DFT results

At the GGA-PBEsol level, rock salt GaN with Li on 8.33% of the cation sites and Ti on 16.7% of the cation sites (stress-free, one quasi-random Ga36Ti8Li4N48 cell) (remark: not checked against measurements) shows a cell length a of 4.229 Å.